Hf2Si2O5N2 in the amorphous state, reaction Si-O + HCl → Si-Cl + H-O of one molecule with one Si-O bond, for one representative 1.67 Å Si–O bond, attacked Si coordinated by 2 O and 2 N, leaving O by 2 Si, Si–O–Si angle 129° | PBE0-D3(BJ) on r2SCAN+rVV10 geometries (remark: the same calculation in r2SCAN+rVV10 missed its lab check on reaction energies; a learned potential made the glass; other bonds change too; the search is unsure in glasses with a metal) | energy of the product minus that of the free molecule plus the empty glass: 0.74 eV
OH-terminated α-cristobalite SiO2(101) with 4.9 OH nm⁻² as single silanols, reaction O-GaEt2* + NH2 → O-GaEt(CH2CH2)* + NH3 (hydrogen abstraction by a radical; following O-H* + GaEt3 → O-GaEt2* + C2H6; the grafted Ga is bonded to one O and one OH of the surface), simulation cell of area 1.63 nm² | RPBE//r2SCAN+rVV10 (remark: not checked against measurements) | final-state energy with the by-product desorbed, referenced to the isolated reactants: -0.62 eV | relative energy of the adsorbed product state before desorption (separated reactants = 0): -0.95 eV | E_des of the gas-phase product: 0.33 eV
the reaction SiI2OH* → SiIOH* + I* on Si-terminated hexagonal MoSi2(10-11) | r2SCAN+rVV10//rev-vdW-DF2 (remark: not checked against measurements; the surface itself rearranges) | surface reaction energy ΔE, each adsorbate in its own cell: -0.76 eV
the reaction Rh(cyclo[C(CH2)CHCHCHCH])* → Rh* + cyclo[C(CH2)CHCHCHCH]* on Rh(100) | rev-vdW-DF2 (remark: this method puts whole depositions too far uphill; an adsorbate's ring lies on the surface, and has nearly left its metal) | surface reaction energy ΔE, each adsorbate in its own cell: -0.04 eV
otherwise clean AlSb(110), reaction H* + H* → H2(g) (recombinative desorption) at two bonded surface atoms (Al-H and Sb-H), 1.61 nm² cell | ωB97M-V//r2SCAN+rVV10 (remark: not checked against measurements) | reaction energy including product desorption: 0.19 eV | ΔE_rxn (adsorbed products, before desorption): 0.05 eV | desorption energy of the gas-phase product: 0.14 eV
reaction CH3OH* → CH3* + OH* on Ru(0001) precovered with 1.9 (MeCp) per nm², A = 1.59 nm² | r2SCAN+rVV10//rev-vdW-DF2 (remark: not checked against measurements) | surface reaction energy ΔE, each adsorbate in its own cell: -1.12 eV
pristine Ta(110) surface, reaction Cl* + H* → HCl (ligand's removal by adsorbed hydrogen; following HCl → Cl* + H*), surface supercell of 1.23 nm² | RPBE//r2SCAN+rVV10 (remark: not checked against measurements) | reaction energy including product desorption: 2.87 eV
Ge(111), with one H on each top Ge atom, etch step (*Ge)SiH(OH)2 → *GeH + Si(OH)2(g) (Si(OH)2 leaving), 1.25 nm² cell | r2SCAN+rVV10 (remark: not checked against measurements) | ΔE to the adsorbed products, before desorption: 1.71 eV
silicon-rich amorphous SiN:H containing 13 at.% hydrogen (modeled as Si52N56H16), reaction Si-H + H2 → Si-H + H2 of one molecule with one Si-H bond, one site selected for low final-state energy, d(Si–H) = 1.48 Å, attacked Si with 2 H and 2 N neighbors, leaving H with 1 Si | PBE0-D3(BJ) on r2SCAN+rVV10 geometries (remark: the same calculation in r2SCAN+rVV10 missed its lab check on reaction energies; the glass is a bond-switching model; an exchange, so it measures only a rearrangement of the glass) | reaction energy E_rxn (w.r.t. the isolated molecule and bare glass, by-product outgassed, negative if downhill): 0.00 eV
β-Si3N4(0001) with 6.0 Cl and 6.0 NH per nm², etch step (*N)2SiCl2 + HCl(g) → (*N)SiCl3 + *NH (HCl breaking the Si-N back bond; once the site has reacted with 1 HCl; the site also has a dative bond to *NH2), 1.50 nm² cell | rev-vdW-DF2//r2SCAN+rVV10 (remark: not checked against measurements; other bonds change too) | energy change on forming the product from the separated reactants at the most favourable site identified: -1.28 eV
decomposition of Si3H8* to SiH3SiH2* + SiH3* on Si-terminated Mo3Si(110) with an overlayer of 8.9 Si atoms nm⁻², A = 1.35 nm² | r2SCAN+rVV10//rev-vdW-DF2 (remark: not checked against measurements) | surface reaction energy ΔE, each adsorbate in its own cell: -1.49 eV
InGaZnO4 in the amorphous state, reaction In-O + NH3 → In-NH2 + H-O of one molecule with one In-O bond, one 2.13 Å bond taken as typical, In (attacked, 5 O neighbours) and O (leaving, 1 Ga, 2 Zn and 1 In neighbours at 110°, 114° and 116° to the bond) | PBE0-D3(BJ) on r2SCAN+rVV10 geometries (remark: the same calculation in r2SCAN+rVV10 missed its lab check on reaction energies; a learned potential made the glass; other bonds change too; the search is unsure in glasses with a metal) | energy of the product minus that of the free molecule plus the empty glass: 1.60 eV
hydroxylated rutile SnO2(110) with 4.7 terminal and 4.7 bridging OH groups per nm², reaction O-H* + SiH3(NiPr2) → O-SiH3* + HNiPr2 (first ligand exchange), surface supercell of 1.29 nm² | r2SCAN+rVV10 (remark: not checked against measurements; other bonds change too; sensitive to the slab's thickness) | energy change on going from the separated reactants to the separated products: -0.69 eV
bond scission in SiF2N(CH3)2* to give N(CH3)2* and SiF2* on ZrSi2(021) with Si termination (axis convention c < a < b) | RPBE//rev-vdW-DF2 (remark: not checked against measurements) | surface reaction energy ΔE, each adsorbate in its own cell: -0.26 eV
the reaction Al(dmap)(CH3)2* → Al(dmap)(CH3)* + CH3* on Al-terminated θ-CuAl2(001) precovered with 3.3 dmap per nm², 1.83 nm² cell, dmap: 1-dimethylamino-2-propoxide | optB88-vdW//rev-vdW-DF2 (remark: this method puts whole depositions too far uphill) | surface reaction energy ΔE, each adsorbate in its own cell: 1.27 eV
MoF6* + Si* -> MoF5* + SiF* on Mo (111) | r2SCAN+rVV10//rev-vdW-DF2 (remark: this method puts whole depositions too far uphill) | surface reaction energy ΔE, each adsorbate in its own cell: -1.91 eV
the reaction SiH3CH3* → SiH2CH3* + H* on Ni/Si-terminated NiSi(111) precovered with 2.6 Si per nm², 1.16 nm² cell | RPBE//rev-vdW-DF2 (remark: not checked against measurements) | surface reaction energy ΔE, each adsorbate in its own cell: -0.71 eV
elementary step CH3CH2OH* → CH3CHOH* + H* on PF3-covered Ir(111) with 2.9 preadsorbed PF3 per nm², A = 1.03 nm² | rev-vdW-DF2 (remark: not checked against measurements) | surface reaction energy ΔE, each adsorbate in its own cell: -0.24 eV
AlH2(CH2CHCH2)* → AlH2* + CH2CHCH2* on Al-terminated Ni2Al3(10-11) | RPBE//rev-vdW-DF2 (remark: this method puts whole depositions too far uphill) | surface reaction energy ΔE, each adsorbate in its own cell: -0.40 eV
Si0.5Ge0.5(100) 2×1 with a single Cl bonded to each dimer atom, etch step H(g) → H (on the site's own Ge), with the surface's Ge-Si and Ge-Cl parted, and Si-Cl formed (the first reaction of H• near the Ge-Si back bond of (*Si)GeCl3; once the site has reacted with 2 Cl2), starting geometry around one Ge atom: Ge-Cl bonds of 2.17, 2.17 and 2.17 Å, Ge-Si bond of 2.52 Å, in a cell of 1.22 nm² | rev-vdW-DF2//r2SCAN+rVV10 (remark: not checked against measurements; includes the strain of a crowded layer; its electronic state is in doubt; one random arrangement of the alloy; the path was followed in a higher electronic state) | ΔE from the separated reactants to the product: -1.82 eV
α-AlF3(01-12) at the pentacoordinated surface site, ligand transfer F* + SiCl(CH3)3 → Cl* + SiF(CH3)3, which hands Cl to a top Al atom (originally bonded to 5 F), cell area 1.92 nm² | ωB97M-V//r2SCAN+rVV10 (remark: not checked against measurements; the ligand ends on another atom) | ΔE_r from the lowest-energy bound state found to the separated products: 1.81 eV
loss of the CH3CH(CH2)CH3 ligand from Al(CH3CH(CH2)CH3)Cl2* to form AlCl2* and CH3CH(CH2)CH3* on the Al-terminated (100) surface of NiAl | rev-vdW-DF2 (remark: this method puts whole depositions too far uphill) | surface reaction energy ΔE, each adsorbate in its own cell: 0.09 eV
pristine Co(0001) surface, reaction TiCl3* → TiCl2* + Cl* (further dissociation; following TiCl4 → TiCl3* + Cl*; the grafted Ti is bonded to seven Co of the surface), surface supercell of 0.84 nm² | rev-vdW-DF2//r2SCAN+rVV10 (remark: not checked against measurements) | E_rxn: 0.27 eV | reaction energy for forming the product at the most favorable site found: 0.19 eV
Si(100)-2×1 with the dangling bond of every dimer atom saturated by one F, etch step (*Si)2(*SiF)Si• + SF4(g) → (*Si)2(*SiF)SiF + SF3(g) (the dangling bond taking F from SF4), in-plane cell area of 1.18 nm² | HSE06-D3(BJ)//r2SCAN+rVV10 (remark: not checked against measurements; a structure isn't fully relaxed) | ΣE(isolated products) − ΣE(isolated reactants): -1.54 eV | desorption energy E_des of the volatile product: 0.15 eV